Computed values

Task: estimate the r²SCAN result for the largely disordered Al3Ni–HfO2 interface, interfacial oxygen 2 nm⁻² (remark: a learned potential made the glass).
Answer: separated-electrode WF 4.428 eV and work of separation W_sep without relaxation 2.740 J/m²

Task: estimate the r2SCAN with HSE06 band edges result for Ti2AlC on Ga2AsSb(110) (remark: this method failed a lab check: a barrier's change between two contacts on one III–V crystal; this method failed a lab check: a barrier's change between two nitrides or other such compounds on Si or Ge).
Answer: Schottky barrier to the conduction band 0.01 eV and Schottky barrier to the valence band 0.40 eV

Q: What does r2SCAN+rVV10 give for a TaN (10-10) [P-62m]/cubic Fe3O4 (111) stack?
A: The ideal work of separation (W_sep) is 3.79 J/m², the minimum atom–atom distance between film and substrate is 1.85 Å and the work function of TaN minus that of Fe3O4 is 0.14 eV.

Task: estimate the r2SCAN+rVV10 result for a tetragonal WSi2 (001)/cubic Cs2PtCl6 (100) stack.
Answer: minimum atom–atom distance between film and substrate 2.15 Å and interface dipole 0.12 eV

Q: What does r2SCAN+rVV10 give for a monoclinic V2O5 (001)/cubic MgS (100) stack?
A: The ideal work of separation (W_sep) is 0.51 J/m², the minimum atom–atom distance between film and substrate is 2.05 Å and the interface dipole is 1.59 eV.

Q: What does r²SCAN give for crystalline MoNbN2 on amorphous Al2O3 with 4.5 O/nm² between them (remark: a learned potential made the glass)?
A: The separated-electrode WF is 5.766 eV.

Task: estimate the r2SCAN+rVV10 result for a tetragonal ZrH2 (101)/cubic YN (100) stack.
Answer: minimum atom–atom distance between film and substrate 2.23 Å and interface dipole 1.14 eV

Task: estimate the r2SCAN+rVV10 result for a HfO2 (011) [Pbca]/hexagonal WC (11-20) stack (remark: this method missed its lab check).
Answer: out-of-plane optical permittivity ε_∞,⊥ of the film 4.80

Q: What does r2SCAN with hybrid band edges give for amorphous Lu0.7Y0.3O1.5 on GaN (remark: a learned potential made the glass)?
A: The valence band lineup (GaN measured from Lu0.7Y0.3O1.5) is 1.295 eV.

Task: estimate the r2SCAN+rVV10 with dielectric-dependent hybrid r2SCAN band edges result for a tetragonal CdSnP2 (110)/cubic AlAs (110) stack (remark: not checked against measurements).
Answer: valence band lineup (CdSnP2 measured from AlAs) 0.32 eV and conduction band lineup (CdSnP2 measured from AlAs) -0.63 eV

Q: What does r2SCAN+rVV10 give for a tetragonal Ta2Se (001)/cubic Nb3Sn (100) stack?
A: The ideal work of separation (W_sep) is 1.37 J/m², the minimum atom–atom distance between film and substrate is 2.53 Å and the work function of Ta2Se minus that of Nb3Sn is 0.06 eV.

Task: estimate the r2SCAN+rVV10 with HSE06 band edges result for tetragonal Zr5Te4 (100)/cubic MgSe2 (110) (remark: this method failed a lab check: a barrier's change between two metals on one substrate).
Answer: Schottky barrier to the conduction band 1.39 eV and Schottky barrier to the valence band 1.27 eV

Q: What does r2SCAN+rVV10 with HSE06 band edges give for Fm-3m SrF2(111) on Cmce KO(111)?
A: The valence band lineup (SrF2 measured from KO) is -5.86 eV and the conduction band lineup (SrF2 measured from KO) is -1.02 eV.

Task: estimate the r2SCAN+rVV10 result for R-3m Al4C3(0001) on R-3m Ca2PI(0001).
Answer: ideal work of separation (W_sep) 0.19 J/m², minimum atom–atom distance between film and substrate 3.31 Å and interface dipole 0.28 eV

Q: What does r²SCAN give for MoIr on Ga2AsSb(001)?
A: The interfacial energy per unit area (γ_int) is 0.99 J/m².

Q: What does r2SCAN with HSE06 band edges give for the largely disordered NbTl–HfSiO4 interface, interfacial oxygen 7 nm⁻² (remark: a learned potential made the glass; doubtful)?
A: The Schottky barrier to the valence band is 4.204 eV.

Q: What does r2SCAN+rVV10 give for CuAu(101) on Ni2B(112) (CuAl2 structure)?
A: The separation work is 3.12 J/m², the W_ad (capped at 2γ_metal) is 2.81 J/m², the wetting angle θ is 0 degrees and the interface spacing is 1.60 Å.

Task: estimate the a dielectric-dependent hybrid+SOC result for the PbHfO3/BaZrO3 heterojunction, strained to LaInO3 (001) (remark: this method failed a lab check: barrier for electrons).
Answer: conduction band lineup (BaZrO3 measured from PbHfO3) 0.919 eV

Task: estimate the r2SCAN+rVV10 result for an orthorhombic RuB2 (001)/M'-GdTaO4 (11-1) stack.
Answer: minimum atom–atom distance between film and substrate 2.09 Å and interface dipole -0.42 eV

Task: estimate the r2SCAN+rVV10 with HSE06 band edges result for fcc Rh (100)/cubic In2O3 (100) (remark: this method failed a lab check: a barrier's change between two metals on one substrate).
Answer: Schottky barrier to the conduction band 0.03 eV and Schottky barrier to the valence band 2.57 eV

Q: What does r2SCAN+rVV10 give for R-3 MgTiO3(10-14) on Ia-3 Dy2O3(110)?
A: The ideal work of separation (W_sep) is 1.58 J/m², the minimum atom–atom distance between film and substrate is 1.86 Å and the interface dipole is 1.42 eV.

Task: estimate the r2SCAN+rVV10 result for an orthorhombic Ti3B4 (001)/fluorite-type NiSi2 (110) stack.
Answer: ideal work of separation (W_sep) 3.19 J/m², minimum atom–atom distance between film and substrate 2.08 Å and work function of Ti3B4 minus that of NiSi2 -1.03 eV

Task: estimate the r2SCAN+rVV10 result for a trigonal SrZn2As2 (0001)/trigonal ZrS2 (0001) stack.
Answer: ideal work of separation (W_sep) 0.38 J/m², minimum atom–atom distance between film and substrate 2.59 Å and interface dipole -0.65 eV

Task: estimate the r2SCAN+rVV10 result for a rhombohedral As (0001)/L12 NbRh3 (100) stack.
Answer: ideal work of separation (W_sep) 2.46 J/m², minimum atom–atom distance between film and substrate 2.37 Å and work function of As minus that of NbRh3 -0.11 eV